Simulation summary

rev-vdW-DF2 gives an adlayer of OH on Ni/Si-terminated NiSi(111) (1.16 nm² cell) (remark: not checked against measurements; the surface itself rearranges; lies above a mixture of thinner and denser layers in rev-vdW-DF2; may be far too high, as forms that rebuild the surface were set aside) a mean formation energy per adsorbate (13.0 per nm², against H2O(g) and H2(g)) of -0.83 eV.
transition-state theory on r²SCAN+rVV10 gives tetrakis(ethylmethylamido)hafnium adsorbed on a full inhibitor layer of acetic acid (bound by AcOH + NH2* → C2H3O2* + NH3; 4.3 per nm²) on a-Si3N4 slab terminated by NH2 (4.3 nm⁻²) and NH (4.3 nm⁻²) (surface cell area 1.16 nm²) (remark: not checked against measurements; crowded by its periodic images; one patch of a glass that a learned potential made; the slab has a lower form; with estimated vibrations) a Arrhenius activation energy of molecular desorption (250 °C) of 0.88 eV, a log10 of the prefactor of molecular desorption in s⁻¹ (250 °C) of 20.4, a log10 of the rate constant of molecular desorption in s⁻¹ (150 °C) of 10.0 and a log10 of the rate constant of molecular desorption in s⁻¹ (250 °C) of 12.0.
HSE06 predicts that copper on the tin site in cassiterite (tin dioxide) (remark: this method missed its lab check on levels) has an emission width at 300 K (electron capture at charge 0) of 0.60 eV.
HISS gives H_i in a-In-Zn-O (In:Zn = 5:1) (remark: a learned potential made the glass; not checked against measurements) a standard deviation over samples of the transition level (+1/-1, between each charge's most stable site, counting only the hydride at -1) of 0.06 eV.